Simulation summary

DFT (LDA) predicts that zinc-blende CdSe (F-43m) (-3% biaxial strain in the (110) plane, other dimensions held) has an energy relative to the unstrained cell of 20.67 meV/atom and a mean in-plane stress, positive in tension of -4.255 GPa.
hybrid DFT (HSE06) predicts that Pt3Pd (I4/mmm) has a calculated band gap of 0.00 eV.
DFT (PBEsol) predicts that AgIn2Ga (Cm) (remark: doubtful) has a density of states within about 0.2 eV of the Fermi level of 0.308 states/eV per atom and a mean Fermi velocity of 10.65 10⁵ m/s.
r²SCAN+D3(BJ)+SOC predicts that HfSeS4 (P-1) has a calculated band gap of 1.14 eV.
PET-OMAD-S (machine-learned potential) gives Sn2Ge3 (Imma) a shear modulus (Hill average) of 24.97 GPa, a Young's modulus (Hill average) of 64.42 GPa, a Poisson's ratio (Hill average) of 0.290, a Vickers hardness (empirical estimate) of 3.770 GPa, a longitudinal speed of sound in a polycrystal of 3.910 km/s and a transverse speed of sound in a polycrystal of 2.127 km/s.
DFT (r2SCAN) predicts that Hf10PbSi (C2/m) (on the lattice of Ti10PbSi) has a lowest optical phonon at the zone centre (negative if imaginary) of 36.18 cm⁻¹.
DFT (r2SCAN) gives Cu5Al3 (Cmmm) a density of states within about 0.2 eV of the Fermi level of 0.177 states/eV per atom.
PET-MAD-S 1.6+D3(BJ) (machine-learned potential) gives BaSr2CaS4 (P2/m) a lowest optical phonon at the zone centre (negative if imaginary) of 82.13 cm⁻¹, a mean lattice thermal conductivity at 300 K of 5.337 W/(m K) and a mean lattice thermal conductivity at 300 K with a single isotope of each element of 5.374 W/(m K).
DFT (PBEsol) gives Zr4FeNi (P4/mmm) a density of states within about 0.2 eV of the Fermi level of 1.112 states/eV per atom, a spin polarisation near the Fermi level of -0.87 %, a shear modulus (Hill average) of 41.53 GPa, a Young's modulus (Hill average) of 112.3 GPa, an elastic constant C11 of 202.1 GPa and an elastic constant C12 of 81.09 GPa.
PET-OMat-S (machine-learned potential) gives HgPbSe2 (Pmc21) a formation energy of -0.30 eV per atom.
HSE06+BSE predicts that KAlC2O6 (R-3) has a binding energy of the lowest direct exciton of 3.193 eV, an energy of the lowest bright exciton of 5.964 eV and a refractive index at 589 nm with excitons of 1.672.
MACE-MPA-0 (machine-learned potential) predicts that InGa3P2As2 (R3m) (+3.38% shear strain between [0001] and [1-100]) has a lowest optical phonon at the zone centre (negative if imaginary) of 43.15 cm⁻¹.